DFT results

Within r2SCAN+U+rVV10, Fe12SiO(OH)26 (space group Cm, no. 8) is found to have a K0 of 25 GPa.
Within DFT (PBEsol), Ti4MoB2HTe (space group I4/mcm, no. 140) is found to have a K0 of 186 GPa.
Within r2SCAN meta-GGA, CsSc3HfS6 (space group P2_1/m, no. 11) is found to have a K0 of 44 GPa.
Within r2SCAN meta-GGA, GdWO4Cl (space group C2/m, no. 12) is found to have a K0 of 75 GPa.
MgSb2S4 (space group Pnma, no. 62) was studied in r2SCAN meta-GGA, where its K0 equals 30 GPa.
Within DFT (PBEsol), LiRh6In5 (space group C2/m, no. 12) is found to have a K0 of 163 GPa.
Mg24Zn4CrV3O32 (space group I4/mmm, no. 139) was studied in r2SCAN+U, where its K0 equals 171 GPa.
CaTi4Sn3O12 (space group R-3, no. 148) was studied in r2SCAN meta-GGA, where its K0 equals 38 GPa.
Within r2SCAN meta-GGA, Ni3Ta7O20 (space group Cmm2, no. 35) is found to have a K0 of 205 GPa.
LiBeB5As (space group Cmce, no. 64) was studied in r2SCAN+rVV10, where its K0 equals 139 GPa.
Within r2SCAN meta-GGA, SrCa2SnTe4 (space group Cm) is found to have a K0 of 34 GPa.
BaGe (space group P2_1/c, no. 14) was studied in r2SCAN meta-GGA, where its K0 equals 32 GPa.
Within r2SCAN meta-GGA, AlTe (space group P6_3/mmc, no. 194) is found to have a K0 of 18 GPa.
Within r2SCAN meta-GGA, Sr2Pt2Al (space group P2_1/c, no. 14) is found to have a K0 of 70 GPa.
Within r2SCAN meta-GGA, NbPt2Zn (space group I4/mmm, no. 139) is found to have a K0 of 222 GPa.
Within r2SCAN meta-GGA, Ni3Rh2Pt4Ag2 (space group R-3m, no. 166) is found to have a K0 of 201 GPa.
AgPd3S4 (space group Cmmm, no. 65) was studied in r2SCAN meta-GGA, where its K0 equals 95 GPa.
Tl2Mg12Cd4InAlSe18 (space group P1, no. 1) was studied in r2SCAN meta-GGA, where its K0 equals 46 GPa.
Within r2SCAN meta-GGA, Ta8SbS (space group P4mm, no. 99) is found to have a K0 of 142 GPa.
Al2WO6 (space group P-31m, no. 162) was studied in r2SCAN meta-GGA, where its K0 equals 270 GPa.
Within r2SCAN meta-GGA, TlPaO3 (space group Pm-3m) is found to have a K0 of 147 GPa.
KCuZrTe3 (space group Cmcm, no. 63) was studied in r2SCAN+rVV10, where its K0 equals 31 GPa.
Hf2Ta4C5 (space group P3112) was studied in r2SCAN meta-GGA, where its K0 equals 260 GPa.
Na3HI2 (space group C2/c, no. 15) was studied in r2SCAN+rVV10, where its K0 equals 18 GPa.